Calculated properties

## TaRh5 in Cmmm
HSE06 hybrid DFT results
electronic DOS in a window of about ±0.2 eV centered on the Fermi energy: 0.491 states/eV per atom
Hill-averaged shear modulus G_H: 159.1 GPa
VRH Young's modulus: 402.5 GPa
ν_H: 0.265
longitudinal wave velocity of the polycrystalline aggregate: 6.028 km/s
transverse elastic wave velocity in the polycrystal: 3.410 km/s

## monoclinic ordered Cd0.5Hg0.5S0.75Se0.25 in Pm, monoclinic
Stillinger-Weber (force field) results
Hill-averaged shear modulus G_H: 30.02 GPa
VRH Young's modulus: 77.33 GPa
ν_H: 0.288
longitudinal wave velocity of the polycrystalline aggregate: 3.947 km/s
transverse elastic wave velocity in the polycrystal: 2.153 km/s
elastic Debye temperature θ_D: 242.3 K

## HfRu4Zn2Ge in P4/mmm
MACE-MPA-0 (machine-learned potential) results
remark: without LO-TO splitting
highest Γ-point phonon frequency: 228 1/cm

## Cu2ZnSiS2Se2 in Fmm2
HSE06 hybrid DFT results
calculated direct gap E_g,dir: 2.008 eV

## CoSi2 in C2/m
PET-OMat-S (machine-learned potential) results
formation enthalpy: -0.36 eV per atom
measured: CoSi2 (Fm-3m): formation enthalpy -102.93 kJ/mol

## rhombohedral Ba2LaTaO6 in R-3, rhombohedral, -1% (11-20) biaxial strain
HSE06 hybrid DFT results
remark: doubtful: the cells may differ in a second way, such as a distortion that only some of them made, so their differences needn't come from the stated change
shortest Ba nearest-neighbour distance: 2.691 Å
longest Ba–X distance (X = first-shell neighbor): 2.762 Å
out-of-plane strain ε_⊥ for the (11-20) orientation: 0.912 %

## orthorhombic SrLaAg2Si2 in Pmma, orthorhombic
r2SCAN meta-GGA results
volume per atom: 24.4 Å³ per atom

## orthorhombic TiIr2B4 in Immm, orthorhombic
GGA-PBEsol results
formation enthalpy: -0.54 eV per atom